DFT results

crystal  space group  case  method  average nearest-neighbor distance ⟨d$_{NN}$⟩ [angstrom]  mean Pb-site bond distance (CN = 3) [angstrom]
ordered PbTe$_{0.5}$Se$_{0.5}$  Pmc2$_1$, No. 26  on the lattice of Sn2TeSe  rVV10  3.052  3.083